Calculated properties

Calculations on the sulfur–chromium neutral-atom pair in isolation (lowest electronic state found, relative to the separate atoms) with scalar-relativistic PBE0 (remark: not checked against measurements) yield an interaction energy (1.1 Å apart) of 40.88 eV, an interaction energy (1.2 Å apart) of 25.82 eV, an interaction energy (1.3 Å apart) of 15.49 eV, an interaction energy (1.4 Å apart) of 8.720 eV, an interaction energy (1.5 Å apart) of 4.276 eV and an interaction energy (1.6 Å apart) of 1.165 eV.
Calculations on the aluminum–selenium neutral-atom pair in isolation (lowest electronic state found, relative to the separate atoms) with scalar-relativistic CCSD(T) (remark: not checked against measurements; the basis may hold a barely bound electron too tightly) yield an interaction energy (0.6 Å apart) of 521.1 eV.
Calculations on the aluminum–yttrium neutral-atom pair in isolation (lowest electronic state found, relative to the separate atoms) with scalar-relativistic LDA (remark: not checked against measurements) yield an interaction energy (1.1 Å apart) of 71.36 eV, an interaction energy (1.2 Å apart) of 47.57 eV, an interaction energy (1.3 Å apart) of 31.38 eV, an interaction energy (1.4 Å apart) of 20.66 eV, an interaction energy (1.5 Å apart) of 13.61 eV and an interaction energy (1.6 Å apart) of 8.933 eV.
Calculations on the sulfur–lead neutral-atom pair in isolation (lowest electronic state found, relative to the separate atoms) with scalar-relativistic r²SCAN (remark: not checked against measurements; lacks spin-orbit coupling, which matters here) yield an interaction energy (1.6 Å apart) of 8.799 eV, an interaction energy (1.8 Å apart) of 0.187 eV, an interaction energy (2 Å apart) of -3.455 eV and an interaction energy (2.2 Å apart) of -4.630 eV.
Calculations on the oxygen–krypton neutral-atom pair in isolation (lowest electronic state found, relative to the separate atoms) with scalar-relativistic PBE0 (remark: not checked against measurements) yield an interaction energy (1.6 Å apart) of 1.815 eV, an interaction energy (1.8 Å apart) of 1.274 eV, an interaction energy (2 Å apart) of 1.115 eV, an interaction energy (2.2 Å apart) of 0.506 eV, an interaction energy (2.4 Å apart) of 0.218 eV and an interaction energy (2.6 Å apart) of 0.086 eV.
With scalar-relativistic LDA, we obtain for the chromium–technetium neutral-atom pair in isolation (lowest electronic state found, relative to the separate atoms) (remark: not checked against measurements) an interaction energy (1.2 Å apart) of 26.40 eV, an interaction energy (1.3 Å apart) of 11.80 eV, an interaction energy (1.4 Å apart) of 3.328 eV, an interaction energy (1.5 Å apart) of -1.332 eV, an interaction energy (1.6 Å apart) of -3.628 eV and an interaction energy (1.8 Å apart) of -4.650 eV.
With scalar-relativistic CCSD(T), we obtain for the boron–arsenic neutral-atom pair in isolation (lowest electronic state found, relative to the separate atoms) (remark: not checked against measurements) an interaction energy (0.35 Å apart) of 972.9 eV, an interaction energy (0.4 Å apart) of 700.5 eV, an interaction energy (0.45 Å apart) of 503.0 eV, an interaction energy (0.5 Å apart) of 364.8 eV, an interaction energy (0.6 Å apart) of 201.7 eV and an interaction energy (0.7 Å apart) of 119.2 eV.
Calculations on the helium–chlorine neutral-atom pair in isolation (lowest electronic state found, relative to the separate atoms) with scalar-relativistic CCSD(T) (remark: not checked against measurements) yield an interaction energy (0.25 Å apart) of 579.5 eV, an interaction energy (0.3 Å apart) of 412.0 eV, an interaction energy (0.35 Å apart) of 299.1 eV, an interaction energy (0.4 Å apart) of 219.1 eV, an interaction energy (0.45 Å apart) of 161.5 eV and an interaction energy (0.5 Å apart) of 119.8 eV.
Calculations on the yttrium–rhenium neutral-atom pair in isolation (lowest electronic state found, relative to the separate atoms) with scalar-relativistic LDA (remark: not checked against measurements; lacks spin-orbit coupling, which matters here) yield an interaction energy (1.1 Å apart) of 132.0 eV, an interaction energy (1.2 Å apart) of 79.82 eV, an interaction energy (1.3 Å apart) of 47.33 eV, an interaction energy (1.4 Å apart) of 26.93 eV, an interaction energy (1.5 Å apart) of 14.20 eV and an interaction energy (1.6 Å apart) of 6.457 eV.
Calculations on the nickel–yttrium neutral-atom pair in isolation (lowest electronic state found, relative to the separate atoms) with scalar-relativistic Hartree-Fock (remark: not checked against measurements) yield an interaction energy (0.6 Å apart) of 984.2 eV, an interaction energy (0.7 Å apart) of 541.6 eV, an interaction energy (0.8 Å apart) of 302.3 eV, an interaction energy (0.9 Å apart) of 176.7 eV, an interaction energy (1 Å apart) of 107.4 eV and an interaction energy (1.1 Å apart) of 67.06 eV.
With scalar-relativistic ωB97M-V, we obtain for the sodium–krypton neutral-atom pair in isolation (lowest electronic state found, relative to the separate atoms) (remark: not checked against measurements) an interaction energy (1.1 Å apart) of 53.73 eV, an interaction energy (1.2 Å apart) of 38.70 eV, an interaction energy (1.3 Å apart) of 27.99 eV, an interaction energy (1.4 Å apart) of 20.11 eV, an interaction energy (1.5 Å apart) of 14.32 eV and an interaction energy (1.6 Å apart) of 10.12 eV.
With scalar-relativistic CCSD(T), we obtain for an isolated pair of neutral P and Y atoms (lowest electronic state found, relative to the separate atoms) (remark: not checked against measurements) an interaction energy (1.2 Å apart) of 50.33 eV, an interaction energy (1.3 Å apart) of 32.49 eV, an interaction energy (1.5 Å apart) of 13.59 eV, an interaction energy (1.6 Å apart) of 8.262 eV, an interaction energy (2 Å apart) of -1.402 eV and an interaction energy (2.2 Å apart) of -2.656 eV.
Calculations on the germanium–silver neutral-atom pair in isolation (lowest electronic state found, relative to the separate atoms) with scalar-relativistic PBE0 (remark: not checked against measurements) yield an interaction energy (2.2 Å apart) of -1.363 eV.
With scalar-relativistic MP2, we obtain for the fluorine–bromine neutral-atom pair in isolation (lowest electronic state found, relative to the separate atoms) (remark: not checked against measurements) an interaction energy (0.45 Å apart) of 878.4 eV, an interaction energy (0.5 Å apart) of 650.0 eV, an interaction energy (0.6 Å apart) of 377.3 eV, an interaction energy (0.7 Å apart) of 223.2 eV, an interaction energy (0.8 Å apart) of 128.9 eV and an interaction energy (0.9 Å apart) of 72.91 eV.
Calculations on the cobalt–indium neutral-atom pair in isolation (lowest electronic state found, relative to the separate atoms) with scalar-relativistic CCSD(T) (remark: not checked against measurements; less sure, as one determinant describes the pair poorly) yield an interaction energy (1.2 Å apart) of 63.84 eV, an interaction energy (1.4 Å apart) of 26.30 eV and an interaction energy (1.8 Å apart) of 3.966 eV.
With scalar-relativistic ωB97M-V, we obtain for the argon–copper neutral-atom pair in isolation (lowest electronic state found, relative to the separate atoms) (remark: not checked against measurements) an interaction energy (0.2 Å apart) of 9823.8 eV, an interaction energy (0.25 Å apart) of 6100.6 eV, an interaction energy (0.3 Å apart) of 3927.9 eV, an interaction energy (0.35 Å apart) of 2637.6 eV, an interaction energy (0.4 Å apart) of 1850.4 eV and an interaction energy (0.45 Å apart) of 1349.5 eV.
Calculations on the lithium–tantalum neutral-atom pair in isolation (lowest electronic state found, relative to the separate atoms) with scalar-relativistic MP2 (remark: not checked against measurements) yield an interaction energy (0.125 Å apart) of 9206.3 eV, an interaction energy (0.15 Å apart) of 6572.5 eV, an interaction energy (0.2 Å apart) of 3632.4 eV, an interaction energy (0.25 Å apart) of 2196.2 eV, an interaction energy (0.3 Å apart) of 1428.2 eV and an interaction energy (0.35 Å apart) of 975.4 eV.
Calculations on the ruthenium–osmium neutral-atom pair in isolation (lowest electronic state found, relative to the separate atoms) with scalar-relativistic r²SCAN (remark: not checked against measurements; lacks spin-orbit coupling, which matters here) yield an interaction energy (1.8 Å apart) of -1.356 eV and an interaction energy (2 Å apart) of -3.144 eV.
Calculations on an isolated pair of neutral V and Cr atoms (lowest electronic state found, relative to the separate atoms) with scalar-relativistic MP2 (remark: not checked against measurements; less sure, as one determinant describes the pair poorly) yield an interaction energy (1.6 Å apart) of -2.287 eV.
With scalar-relativistic ωB97M-V, we obtain for the helium–neon neutral-atom pair in isolation (lowest electronic state found, relative to the separate atoms) (remark: the same calculation in r2SCAN missed its lab check on noble gases' repulsion below 80 eV) an interaction energy (0.05 Å apart) of 4237.9 eV, an interaction energy (0.07 Å apart) of 2733.2 eV, an interaction energy (0.1 Å apart) of 1661.7 eV, an interaction energy (0.125 Å apart) of 1185.9 eV, an interaction energy (0.15 Å apart) of 880.5 eV and an interaction energy (0.2 Å apart) of 521.3 eV.
Calculations on the cobalt–palladium neutral-atom pair in isolation (lowest electronic state found, relative to the separate atoms) with scalar-relativistic MP2 (remark: not checked against measurements) yield an interaction energy (1.3 Å apart) of 26.61 eV, an interaction energy (1.4 Å apart) of 16.62 eV, an interaction energy (1.8 Å apart) of 1.386 eV and an interaction energy (2 Å apart) of -0.517 eV.
With scalar-relativistic CCSD(T), we obtain for the argon–cobalt neutral-atom pair in isolation (lowest electronic state found, relative to the separate atoms) (remark: not checked against measurements) an interaction energy (0.2 Å apart) of 9219.2 eV, an interaction energy (0.25 Å apart) of 5756.8 eV, an interaction energy (0.35 Å apart) of 2506.3 eV, an interaction energy (0.4 Å apart) of 1741.4 eV, an interaction energy (0.45 Å apart) of 1256.3 eV and an interaction energy (0.5 Å apart) of 936.2 eV.
Calculations on the antimony–lead neutral-atom pair in isolation (lowest electronic state found, relative to the separate atoms) with scalar-relativistic LDA (remark: not checked against measurements; lacks spin-orbit coupling, which matters here) yield an interaction energy (1.2 Å apart) of 146.4 eV, an interaction energy (1.3 Å apart) of 94.25 eV, an interaction energy (1.4 Å apart) of 60.87 eV, an interaction energy (1.5 Å apart) of 39.15 eV, an interaction energy (1.6 Å apart) of 24.80 eV and an interaction energy (1.8 Å apart) of 8.720 eV.
With scalar-relativistic ωB97M-V, we obtain for an isolated pair of neutral O and Sn atoms (lowest electronic state found, relative to the separate atoms) (remark: not checked against measurements) an interaction energy (0.2 Å apart) of 7494.7 eV, an interaction energy (0.25 Å apart) of 4628.1 eV, an interaction energy (0.3 Å apart) of 3033.1 eV, an interaction energy (0.35 Å apart) of 2100.9 eV, an interaction energy (0.4 Å apart) of 1515.5 eV and an interaction energy (0.45 Å apart) of 1111.5 eV.